Simulation summary

Compound  Case  Method  Remark  Result
amorphous B70N30 at 3.190 g/cm³  -  r2SCAN+rVV10  a learned potential made the glass; the glass is under strong stress  optical relative permittivity ε_opt 10.3; static dielectric constant κ 14.7
a-As₂₅Te₄₉Se₂₆ (at.%)  -  r2SCAN+rVV10  a learned potential made the glass  mass density ρ_m 5.17 g/cm3
amorphous Ta52Ba19Ti17Nb12 oxide  -  r2SCAN+rVV10  a learned potential made the glass  isochoric specific heat capacity from harmonic phonons at 100 K 0.153 J/g·K; isochoric specific heat capacity from harmonic phonons at 150 K 0.219 J/g·K; isochoric specific heat capacity from harmonic phonons at 200 K 0.270 J/g·K; isochoric specific heat capacity from harmonic phonons at 250 K 0.309 J/g·K; isochoric specific heat capacity from harmonic phonons at 300 K 0.338 J/g·K; isochoric specific heat capacity from harmonic phonons at 400 K 0.377 J/g·K
a-C₂₁H₉N₂₇Si₄₃ (2.429 g/cc)  -  r2SCAN+rVV10  a learned potential made the glass  isochoric specific heat capacity from harmonic phonons at 500 K 1.04 J/g·K; isochoric specific heat capacity from harmonic phonons at 600 K 1.11 J/g·K
a-B₅₀N₅₀ (2.735 g/cc)  -  r2SCAN+rVV10  a learned potential made the glass; this method failed its lab check; its conductivities tend to be low  κ_AF at 600 K 2.98 W/mK
amorphous Ti44W38Ta18  -  r²SCAN  a learned potential made the glass  dens. 12.033 g/cm3; average number of nearest neighbors per atom 12.65; mean nearest-neighbour bond distance 2.913 Å; energy of formation 0.185 eV/atom
a-O₆₃.₆₄La₁₈.₁₈Hf₁₈.₁₈  fluorine in an interstitial position, average over sites, Fermi level at the valence band maximum, referenced to the F₂ molecule  HSE  this method failed its lab check; a learned potential made the glass  defect formation energy E_f in the 0 charge state -1.98 eV; defect formation energy E_f in the -1 charge state -1.05 eV
amorphous Zr54La46 oxide  -  r2SCAN+rVV10  a learned potential made the glass; this method failed its lab check; its conductivities tend to be low  κ_AF at 100 K 0.438 W/mK; κ_AF at 150 K 0.597 W/mK; κ_AF at 200 K 0.707 W/mK; κ_AF at 250 K 0.780 W/mK; κ_AF at 400 K 0.890 W/mK; κ_AF at 500 K 0.921 W/mK